Simulation summary

Q: What does PBEsol+DMFT give for CsCo$_2$S$_2$ (space group I4/mmm, tetragonal)?
A: The largest screened d-shell local moment in the paramagnetic phase is 1.368 Bohr magnetons, the maximum short-time (τ = 0) d-shell moment is 1.851 Bohr magnetons and the quasiparticle mass renormalisation is 3.100.

Task: estimate the PBEsol+DMFT result for Co$_2$AgAl$_3$ (space group P4/mmm, tetragonal).
Answer: largest screened d-shell local moment in the paramagnetic phase 0.203 Bohr magnetons, maximum short-time (τ = 0) d-shell moment 1.317 Bohr magnetons and quasiparticle mass renormalisation 1.369